When Li3Ga2 (space group R-3m) is calculated with MACE-MPA-0 (machine-learned potential), the E_form is -0.3 eV/atom.